Simulation summary

formula  symmetry  functional  lattice constant a [Å]  lattice constant c [Å]
ordered Sn0.25Si0.25Ge0.5  P3m1, no. 156  DFT (PBEsol)  4.127  20.26